DFT-PBEsol gives PuSe2 [P4/nmm] (ε_biax = +1% in the (001) plane) a strain normal to the (001) plane of -0.656 %.
DFT-PBEsol gives Mn2VSi [P4/mmm] (ε_biax = +3% in the (001) plane) a strain normal to the (001) plane of -2.325 %.
DFT-r2SCAN gives AlNi4Y2Si3 [P-4m2] (ε_biax = -1.6% in the (001) plane) a strain normal to the (001) plane of 1.762 %.
DFT-r2SCAN predicts that Zn2Ir4TiHf [I-4m2] (ε_biax = +1.6% in the (001) plane) has a strain normal to the (001) plane of -2.010 %.
DFT-PBEsol gives Pt2PuSi2 [P4/nmm] (ε_biax = +0.5% in the (001) plane) (remark: not the ground state) a strain normal to the (001) plane of -0.586 %.
DFT-PBEsol gives scheelite-type CaMoO4 [I41/a] (+2% biaxial strain in the (001) plane) a strain normal to the (001) plane of -1.461 %.
DFT-r2SCAN predicts that Fe2Cu2Sr3O5S2 [I4/mmm] (ε_biax = +2% in the (001) plane) has a strain normal to the (001) plane of -1.915 %.
DFT-r2SCAN gives Zr8V [I4/mmm] (-3% biaxial strain in the (001) plane) a strain normal to the (001) plane of 5.802 %.
DFT-r2SCAN gives Ba2In5Al3 [P-4m2] (-1.5% biaxial strain in the (001) plane) a strain normal to the (001) plane of 0.966 %.
DFT-r2SCAN predicts that TaGeNi12Ga2 [I4/mmm] (ε_biax = -3% in the (001) plane) has a strain normal to the (001) plane of 3.851 %.
DFT-PBEsol gives Ni2PdCu3Fe6 [P4/mmm] (ε_biax = -0.75% in the (001) plane) a strain normal to the (001) plane of 0.880 %.
r2SCAN+D3(BJ) predicts that AlNi5Se2 [I4/mmm] (ε_biax = +1.5% in the (001) plane) has a strain normal to the (001) plane of -1.665 %.
DFT-PBEsol predicts that Ni5Pt4 [I4/mmm] (ε_biax = +0.8% in the (001) plane) has a strain normal to the (001) plane of -0.973 %.
DFT-r2SCAN gives PbPd5As [P4/mmm] (ε_biax = -0.8% in the (001) plane) a strain normal to the (001) plane of 0.982 %.
DFT-r2SCAN predicts that HgInGa4Se8 [P-42m] (-1% biaxial strain in the (001) plane) has a strain normal to the (001) plane of 2.799 %.
DFT-r2SCAN predicts that MgHf2Ni9 [P4/mmm] (+2.4% biaxial strain in the (001) plane) has a strain normal to the (001) plane of -2.646 %.
DFT-PBEsol gives CuUAs2 [P4/nmm] (ε_biax = +1.5% in the (001) plane) a strain normal to the (001) plane of -1.866 %.
DFT-PBEsol gives Fe2SrSe4 [I4/m] (ε_biax = +1.6% in the (001) plane) a strain normal to the (001) plane of -0.578 %.
DFT-r2SCAN predicts that FeCa2O3Cl [P4/nmm] (ε_biax = +1% in the (001) plane) has a strain normal to the (001) plane of -1.137 %.
DFT-r2SCAN gives CuIr3Zr2Si4 [P-4m2] (ε_biax = +2% in the (001) plane) a strain normal to the (001) plane of -2.928 %.
DFT-PBEsol gives Ca2Ti2As2OCl2 [I4/mmm] (+0.75% biaxial strain in the (001) plane) a strain normal to the (001) plane of -0.532 %.
DFT-HSE06 predicts that CaSrF4 [P4/mmm] (ε_biax = -1% in the (001) plane) has a strain normal to the (001) plane of 0.609 %.
DFT-r2SCAN predicts that TaZr5Ge4 [P4/m] (ε_biax = +2% in the (001) plane) has a strain normal to the (001) plane of -1.910 %.
DFT-r2SCAN gives Ba2FeTaO6 [P4/mmm] (-1.6% biaxial strain in the (001) plane) (remark: not the ground state) a strain normal to the (001) plane of 1.682 %.